First-principles data

## CsHgSe3Y in Cmcm, orthorhombic
GGA-PBEsol results
ΔHf: -1.26 eV atom⁻¹

## beta-Ge3N4 in P6_3/m, hexagonal, single point on the r2SCAN geometry
diffusion Monte Carlo results
cohesive energy per atom: 4.70 eV atom⁻¹